Calculated properties

formula, symmetry, system, theory, result
InO3Sc, Cm, -, MACE-MPA-0 (machine-learned potential), lowest optical phonon at the zone centre (negative if imaginary) 63.88 cm⁻¹
InSbSe2Te, R3m, (0001)-plane biaxial strain: -1%, MACE-MPA-0+D3(BJ) (machine-learned potential), lowest optical phonon at the zone centre (negative if imaginary) 43.93 cm⁻¹
C2HfN3Zr4, Cm, -, PET-MAD-S 1.6 (machine-learned potential), lowest optical phonon at the zone centre (negative if imaginary) 123.3 cm⁻¹
moncheite (PtTe2), -, "-1.5% (10-10) biaxial strain, out-of-plane dimension fixed", MACE-MPA-0 (machine-learned potential), lowest optical phonon at the zone centre (negative if imaginary) 100.0 cm⁻¹
SnO, Pmn21, -, PBE+D3(BJ), lowest optical phonon at the zone centre (negative if imaginary) 95.75 cm⁻¹; mean electronic relative permittivity 7.473
Co3MoPt3Ti, P-4m2, -, MACE-MPA-0 (machine-learned potential), lowest optical phonon at the zone centre (negative if imaginary) 101.5 cm⁻¹
CuInSe2, P-4m2, +1% biaxial strain in the (001) plane, PET-OMat-S (machine-learned potential), lowest optical phonon at the zone centre (negative if imaginary) 50.36 cm⁻¹
GaN6Sc3Y2, C2/m, -, PET-OMAD-S+D3(BJ) (machine-learned potential), lowest optical phonon at the zone centre (negative if imaginary) -30.95 cm⁻¹